DFT results

## Mo₅Bi₁₄O₃₆ (C2, No. 5), hydrogen interstitial
r2SCAN, against HSE06's band edges results
defect's acceptor level, above the valence-band top: 2.84 eV
formation energy of interstitial H⁺ at the valence-band top, from H2 gas: -1.51 eV

## Zn2SiO4 (I-42d), Al on Si's site
r2SCAN, against HSE06's band edges results
defect's acceptor level, above the valence-band top: 1.63 eV
defect's deepest level, from the nearer band edge: 1.63 eV

## ordered Ba₀.₂₅Sr₀.₇₅O (Pm3̄m, No. 221), sodium at the strontium position
r2SCAN, against HSE06's band edges results
defect's acceptor level, above the valence-band top: 0.53 eV
defect's deepest level, from the nearer band edge: 0.53 eV

## TaNbO4 (C2/m), interstitial Cl
r2SCAN, against HSE06's band edges results
defect's acceptor level, above the valence-band top: 0.31 eV
defect's deepest level, from the nearer band edge: 0.31 eV

## beryllium telluride (F4̄3m, No. 216), arsenic at the tellurium position
r2SCAN, against HSE06's band edges results
defect's acceptor level, above the valence-band top: 0.17 eV
defect's deepest level, from the nearer band edge: 0.17 eV

## Ag₃NSeO₃ (R3c, No. 161), chlorine interstitial
r2SCAN, against HSE06's band edges results
defect's acceptor level, above the valence-band top: 0.90 eV
defect's deepest level, from the nearer band edge: 0.90 eV

## Sn₂Be₂AsP₃ (C2, No. 5), fluorine interstitial
r2SCAN, against HSE06's band edges results
defect's acceptor level, above the valence-band top: 0.43 eV
defect's deepest level, from the nearer band edge: 0.43 eV

## ordered GaAs₀.₇₅P₀.₂₅ (P4̄3m, No. 215), silicon at the arsenic position
a hydrogen-like model (on r2SCAN's band mass) results
remark: a hydrogen-like estimate
defect's acceptor level, above the valence-band top: 0.04 eV
defect's deepest level, from the nearer band edge: 0.04 eV

## B8 magnesium telluride, cobalt at the magnesium position
r2SCAN+rVV10, against HSE06's band edges results
defect's acceptor level, above the valence-band top: 1.06 eV
defect's deepest level, from the nearer band edge: 0.45 eV

## CdZn4Te5 (P3m1), P on Te's site
r2SCAN+rVV10, against HSE06's band edges results
defect's acceptor level, above the valence-band top: 0.31 eV
defect's deepest level, from the nearer band edge: 0.31 eV
peak of the defect's emission: 1.43 eV
defect's classical barrier to capture: 4.55 eV

## In₂CuAgTe₂Se₂ (C2, No. 5), oxygen interstitial
r2SCAN+rVV10, against HSE06's band edges results
defect's acceptor level, above the valence-band top: 0.37 eV
defect's deepest level, from the nearer band edge: 0.37 eV

## Cu3Ga3Te4Se2 (C2), Pt on Cu's site
r2SCAN+rVV10, against HSE06's band edges results
defect's acceptor level, above the valence-band top: 0.72 eV
defect's deepest level, from the nearer band edge: 0.59 eV
peak of the defect's emission: 0.65 eV
defect's classical barrier to capture: 1.51 eV

## Ga2SiS (I-42d), Co on Ga's site
r2SCAN, against HSE06's band edges results
defect's acceptor level, above the valence-band top: 1.04 eV
defect's deepest level, from the nearer band edge: 1.04 eV

## SnCdAg₂Se₂S₂ (C2, No. 5), gallium at the tin position
a hydrogen-like model (on r2SCAN+rVV10's band mass) results
remark: a hydrogen-like estimate
defect's acceptor level, above the valence-band top: 0.07 eV
defect's deepest level, from the nearer band edge: 0.07 eV

## pseudowollastonite-type strontium germanate (C2/c, No. 15), chlorine interstitial
r2SCAN, against HSE06's band edges results
defect's acceptor level, above the valence-band top: 2.00 eV
defect's deepest level, from the nearer band edge: 2.00 eV

## MgZn3Se4 (P-43m), Na on Mg's site
r2SCAN, against HSE06's band edges results
defect's acceptor level, above the valence-band top: 0.57 eV
defect's deepest level, from the nearer band edge: 0.57 eV